Computed values

When ScInPbI6 (P312) is calculated with SevenNet-l3i5 (machine-learned potential), the lowest zone-centre optic mode frequency (negative when imaginary) is 14.60 1/cm. When TaMo₆ (No. 139) is calculated with DFT-PBEsol, the lowest zone-centre optic mode frequency (negative when imaginary) is 84.85 1/cm. When Hf₃ZnO (No. 63) is calculated with DFT-PBEsol, the lowest zone-centre optic mode frequency (negative when imaginary) is 78.01 1/cm. When Zn₂SiTe₄ (No. 121) is calculated with MACE-MPA-0 (machine-learned potential), the lowest zone-centre optic mode frequency (negative when imaginary) is 54.64 1/cm. We ran MACE-MPA-0 (machine-learned potential) on Hf2MoCd (P4/mmm) and found that its lowest zone-centre optic mode frequency (negative when imaginary) is 67.96 1/cm. We ran PET-MAD-S 1.6 (machine-learned potential) on MgHg₃S₄ (No. 160) and found that its lowest zone-centre optic mode frequency (negative when imaginary) is 20.41 1/cm. When Cs₃RhF₆ (No. 12) is calculated with SevenNet-0 (machine-learned potential), the lowest zone-centre optic mode frequency (negative when imaginary) is 23.98 1/cm. When LaInSeTe (No. 160) is calculated with DFT-PBEsol, the lowest zone-centre optic mode frequency (negative when imaginary) is 53.25 1/cm, the orientationally averaged electronic relative permittivity εr,∞ is 10.47 and the directionally averaged long-wavelength refractive index is 3.236.